First-principles data

S2SeY2 [P-3m1, No. 164] (carriers: holes) was studied in PBEsol, with HSE06's band energies, where its hole mobility μ_h along the most favorable axis, calculated with full matrix elements equals 80 cm²/Vs, its basal-plane hole mobility (tetragonal, trigonal or hexagonal crystal) equals 58 cm²/Vs, its mobility of holes in the c direction for tetragonal, trigonal or hexagonal symmetry equals 80 cm²/Vs, its hole weighted mobility μ_w (mobility × DOS mass^(3/2)) equals 17 cm²/Vs, its hole transport lifetime τ_tr equals 16 fs and its thermopower magnitude at a hole density of 10¹⁸ cm⁻³ from the same model equals 340 μV K⁻¹.

wurtzite AlN [P63mc] (temperature: 300, grain: 20, mass of: Al, mass: 63.2) was studied in Boltzmann equation in r2SCAN+rVV10, with Al's mass set to 63.2, where its coherence fraction κ_C/(κ_P + κ_C) at room temperature from r2SCAN BTE calculations with one element's mass modified equals 0.03 %, its four-phonon scattering fraction for heat-carrying modes at room temperature from the Boltzmann transport equation with r2SCAN and an altered atomic mass for one element equals 4.5 %, its mean free path Λ_50 at which the normalized cumulative κ_lat reaches 0.5 (r²SCAN BTE, one element's mass modified, T = 300 K) equals 389.4 nm, its lattice thermal conductivity along the a axis at room temperature from the Boltzmann transport equation in r2SCAN with the atomic mass of one element changed equals 310.77 W m-1 K-1, its phonon thermal conductivity along the b axis at room temperature from r²SCAN Boltzmann transport calculations with the mass of one atomic species modified equals 310.77 W m-1 K-1 and its r²SCAN Boltzmann transport lattice thermal conductivity κ_lat along c at room temperature with an artificial mass for one element equals 284.15 W m-1 K-1.

AgAuK2S2 [C2/m, No. 12] was studied in r2SCANh, where its formation energy per atom equals -0.9 eV atom⁻¹.

Ca2ZnAs2 [Pm] was studied in r2SCAN, where its formation energy per atom equals -1.1 eV atom⁻¹.

Within r2SCAN, at 300 K with vibrations, As6PdTc [Pn-3, No. 201] is found to have a V(300 K) from r2SCAN with phonon contributions of 20.06 A^3/atom.

NiO8Pd3 [P4332, No. 212] was studied in HSE06, where its theoretical energy band gap equals 3.1 eV.

Bi3Sb6Sn [R3m, No. 160] was studied in r2SCAN, from the Fermi surface, where its direction-averaged plasma frequency equals 2.93 eV.

Within PBEsol, with HSE06's band energies, Be4MgSTe4 [P3m1, No. 156] (carriers: holes) is found to have a hole mobility μ_h along the most favorable axis, calculated with full matrix elements of 330 cm²/Vs, a basal-plane hole mobility (tetragonal, trigonal or hexagonal crystal) of 330 cm²/Vs, a mobility of holes in the c direction for tetragonal, trigonal or hexagonal symmetry of 9 cm²/Vs, a hole weighted mobility μ_w (mobility × DOS mass^(3/2)) of 100 cm²/Vs, a hole transport lifetime τ_tr of 50 fs and a thermopower magnitude at a hole density of 10¹⁸ cm⁻³ from the same model of 370 μV K⁻¹.

the CoMg(110) surface [Fd-3m, No. 227] was studied in r2SCAN, where its surface formation energy equals 1.4 J m-2.

Within r2SCAN+rVV10, Cs2STe2 [Pnma, No. 62] is found to have a B_0 of 15 GPa.

Within r2SCAN+U, Fe3MnO4 [P-1, No. 2] is found to have a formation energy per atom of -1.6 eV atom⁻¹.

ordered Sb2Se1.5S1.5 [P21/m, No. 11] was studied in r2SCAN+rVV10, where its B_0 equals 27 GPa.

Within r2SCAN, CaLiO [P4/nmm, No. 129] is found to have a net magnetization of 0.0 μB per atom.

LaO4V [P21/c, No. 14] was studied in a photodiode's simulation (drift-diffusion, with HSE06's gap and AMSET on r2SCAN's bands), where its bandwidth (BW) as a photodiode equals 0.14 GHz, its bandwidth-efficiency product equals 0.14 GHz, its J_sat equals 18.9 A/cm² and its QE at 193 nm equals 100 %.

Mo3Te2Se4 [C2/c] was studied in r2SCAN+rVV10, where its formation energy per atom equals -0.6 eV atom⁻¹.

AsGaGe2Si4 [R3m, No. 160] was studied in HSE06, where its theoretical smallest valence-to-conduction band separation at the same k-point equals 1.26 eV.

CuLiSn2Te3 [R3m, No. 160] was studied in HSE06, where its formation energy per atom equals -0.4 eV atom⁻¹.

O2Sn [C2/m, No. 12] was studied in r2SCAN, where its mass density equals 6.74 g/cm^3, its E_hull (compound itself excluded from the hull) equals 29 meV/atom and its energy of cohesion equals 4.82 eV atom⁻¹. Experimentally, O2Sn (P42/mnm) has a cohesive energy of 1381.1 kJ/mol, or 4.7714 eV per atom (atomisation enthalpy at 298 K). Experimentally, O2Sn (cassiterite, P42/mnm) has a density of 6.95 g/cm³ (single crystal).

Within r2SCAN, OS15Sn4Sr12 [I-43m, No. 217] is found to have a B_0 of 45 GPa.

LuO2Tl [R-3m, No. 166] was studied in r2SCAN, where its mass density equals 10.59 g/cm^3, its E_hull (compound itself excluded from the hull) equals 104 meV/atom and its energy of cohesion equals 5.58 eV atom⁻¹.

Within PBEsol, LiSiY [P63/mmc, No. 194] is found to have a net magnetization of 0.0 μB per atom.

LiCuO2 [I41/amd] was studied in r2SCAN+U, where its maximum local moment m_max equals 0.82 μ_B, its spontaneous magnetization equals 0.00 T and its lowest energy among non-FM spin configurations, referenced to FM equals -178 meV per magnetic atom.

Mn3N [P6322, No. 182] was studied in r2SCAN, where its mass density equals 6.29 g/cm^3, its E_hull (compound itself excluded from the hull) equals 45 meV/atom, its energy of cohesion equals 3.95 eV atom⁻¹ and its N(E_F) equals 0.46 per eV per atom.

PbSn2GeTe4 [Cm] (temperature: 600, bands: hse06, carriers: holes, doping: 19) was studied in strained cells' levels (r2SCAN, without spin-orbit coupling), where its deformation potential constant for holes equals 4.0 eV.